Computed values

Formula	Space group	System	Theory	Remark	Result
initially bare rutile TiO2(110), after adsorbing 2.6 HBr per nm²	-	reaction HBr(g) → HBr(surface, split or whole), 1.15 nm² cell	rev-vdW-DF2//r2SCAN+rVV10	not checked against measurements; sensitive to the slab's thickness	coverage-averaged reaction energy, 0 → this coverage -1.23 eV; coverage-averaged reaction energy, 1.7 nm⁻² → this coverage -1.02 eV
Si(100)-(2×1) surface with every surface dimer terminated by one Cl per atom	-	etch step (*Si)SiCl3 + HCl(g) → *SiH + SiCl4(g) (HCl breaking the last Si-Si back bond; once the site has reacted with 2 HCl), 1.18 nm² supercell	r2SCAN+rVV10	not checked against measurements; includes the strain of a crowded layer	ΔE_ads before reaction (negative if bound) -0.17 eV
isolated Sc⁰–Ru⁰ atom pair	-	spin-polarized (unrestricted), lowest state found	scalar-relativistic r2SCAN	-	⟨S²⟩ value at R = 0.6 Å 0.76; ⟨S²⟩ value at R = 0.7 Å 0.75; ⟨S²⟩ value at R = 0.8 Å 0.75; ⟨S²⟩ value at R = 0.9 Å 0.75; ⟨S²⟩ value at R = 1 Å 0.75; ⟨S²⟩ value at R = 1.1 Å 0.75
hexagonal SiC	P63mc	B_Si at the C-core 90° Shockley partial in the basal plane, 4H polytype, Burgers vector 1/3⟨1-100⟩, line along ⟨11-20⟩, glide plane (0001), core structure: glide set, with the double-period reconstruction, one defect per 12.3 Å of line	HSE06 on r2SCAN geometries	the same calculation in r2SCAN missed its lab check in Si	defect–dislocation interaction energy at defect charge q = -1, with attraction counted as positive 0.45 eV; defect–dislocation interaction energy at defect charge q = 0, with attraction counted as positive 1.57 eV
isolated Cu⁰–Ru⁰ atom pair	-	lowest state found, E(AB) − E(A) − E(B)	scalar-relativistic r2SCAN	not checked against measurements	interaction potential at an internuclear distance of 0.3 Å 8116.7 eV; interaction potential at an internuclear distance of 0.35 Å 5455.0 eV; interaction potential at an internuclear distance of 0.4 Å 3775.1 eV; interaction potential at an internuclear distance of 0.45 Å 2698.7 eV; interaction potential at an internuclear distance of 0.5 Å 1983.2 eV; interaction potential at an internuclear distance of 0.6 Å 1043.1 eV
InGaZnO4 in the amorphous phase	-	In atom (with a share of the trapped electrons; neighbours O at 2.16, 2.17, 2.19 and 2.23 Å; nearest metal In at 2.81 Å; 1.52 Å from the defect) at an O vacancy (charge 0; the missing O was bonded to 3 In and 1 Zn; nearest metals In at 1.5 Å, In at 2.0 Å, In at 2.4 Å, Zn at 2.5 Å and Zn at 3.1 Å)	LAK on r2SCAN geometries	such values missed their lab check, which had only other elements; a learned potential made the glass; the sign means little, as η is near 1	¹¹⁵In quadrupolar coupling constant C_Q -108 MHz; asymmetry ηQ of the quadrupole coupling tensor 0.91
formation of the CO⁺/Ir(NO)⁻ ion pair in electron collisions with free Ir(CO)(NO) molecules	-	-	r2SCAN-D4//ωB97X-D3(BJ)	not checked against measurements	thermochemical onset at 0 K 15.21 eV
orthorhombic yttrium germanide Y3Ge4	Cmcm	structure optimized with r2SCAN, axes chosen so that c > b > a	HSE06 + Boltzmann transport with a constant mean free path	the same calculation in r2SCAN missed its lab check	apparent Hall density at T = 295 K based on the magnitude of the average RH 0.913 ×10²² cm⁻³; Hall mobility at 295 K divided by the mean free path in nm 2.35 cm²/Vs